According to DFT-PBEsol, LiVF6 (lithium vanadium fluoride) (Fm-3m) has a relative permittivity ε_r (electronic contribution, averaged over directions) of 2.382, a static refractive index n(0) averaged over directions of 1.543 and a double refraction (n_e − n_o) of 0.000.
According to DFT-PBEsol, ZnCdHgAsI3 (Pm) (remark: doubtful) has a relative permittivity ε_r (electronic contribution, averaged over directions) of 7.091 and a static refractive index n(0) averaged over directions of 2.663.
According to DFT-PBEsol, KLuTe2 (potassium lutetium telluride) (R-3m) has a relative permittivity ε_r (electronic contribution, averaged over directions) of 7.016 and a static refractive index n(0) averaged over directions of 2.649.
According to DFT-PBEsol, AgAlTeSe (I212121) (remark: doubtful) has a relative permittivity ε_r (electronic contribution, averaged over directions) of 8.336 and a static refractive index n(0) averaged over directions of 2.887.